DFT results

[GGA-PBEsol] cubic YCu7O12 (Im-3), neutral missing Cu atom (6-fold site), 40 atoms/cell: density of states within about 0.4 eV of the Fermi energy = 0.479 states/eV per atom
[r2SCAN+SOC] Nb2MoRu (P4/mmm), neutral Mo-on-Ru antisite, 32-atom cell: density of states within about 0.4 eV of the Fermi energy = 0.472 states/eV per atom
[HSEsol+SOC] NbWS3Se, freestanding sheet: density of states within about 0.4 eV of the Fermi energy = 0.292 states/eV per atom
[HISS] orthorhombic TiNb12Al3 (Pmmm): density of states within about 0.4 eV of the Fermi energy = 0.859 states/eV per atom
[r²SCAN] NiAl2O4 (I41/amd), Fe substituting for Al, 1 in 8: density of states within about 0.4 eV of the Fermi energy = 0.055 states/eV per atom, degree of spin polarisation around E_F = -55.38 %, net magnetic moment of the simulation cell (spin only) = 13 μ_B, largest single-site spin moment (m_max) = 4.110 μ_B
[OFR2] BaPd2PSb (I4/mmm), neutral Ba vacancy, 30-atom cell: density of states within about 0.4 eV of the Fermi energy = 0.474 states/eV per atom
[GGA-PBEsol] CrMnSe4, neutral missing Se atom (next to 2 Cr and 1 Mn) in a sheet, 36 atoms/cell: density of states within about 0.4 eV of the Fermi energy = 0.489 states/eV per atom, degree of spin polarisation around E_F = 31.12 %, net magnetic moment of the simulation cell (spin only) = 31.68 μ_B, largest single-site spin moment (m_max) = 3.038 μ_B
[GGA-PBEsol] orthorhombic Sr3Pd4Sb4 (Pmmm): density of states within about 0.4 eV of the Fermi energy = 0.359 states/eV per atom